First-principles data

* rhombohedral TiGePTe2 (R3m, no. 160): r2SCAN+D3(BJ)-ATM cell volume per atom 23.6 A^3/atom
* Laves phase CsBi2 (Fd-3m), neutral Cs vacancy, 24-atom cell, Cs-rich: WC (remark: doubtful: it includes the strain energy of another functional's geometry) formation energy 2.57 eV
* trigonal ordered Si0.5Ge0.375Sn0.125 (P3m1, no. 156), neutral germanium vacancy defect (VGe) (next to 4 Ge), calculated in a cell of 32 atoms: LAK mean density of states in a window of roughly ±0.4 eV centred on EF 0.135 states/eV per atom
* chalcopyrite MgSnAs2, (110) surface, film thickness 8.7 Å: PBE mean distance to the closest neighbouring atom 2.606 Å, distance between the top and bottom atomic planes of the slab 7.251 Å, minimum nearest-neighbour distance 2.533 Å